{"compound": "amorphous Ga-Zn mixed oxide with a molar Ga-to-Zn ratio of 1:2", "system": "O atom (bonded to 1 Ga and 2 Zn; 3.08 Å from the defect) at interstitial H (charge -1; as H on metal; nearest metals Ga at 1.6 Å, Zn at 2.9 Å, Zn at 3.1 Å, Ga at 3.2 Å and Zn at 3.4 Å)", "method": "r2SCAN", "remark": "not checked against measurements; a learned potential made the glass; usually not the lowest form at this charge; without the cell's charged background, about 0.2 eV higher per unit of positive charge; with the core hole its sign may differ", "initial-state O 1s binding-energy shift (relative to its element's mean in the defect-free film) [eV]": 0.12, "initial-state O 1s binding-energy shift (relative to the same atom without the defect) [eV]": 0.02}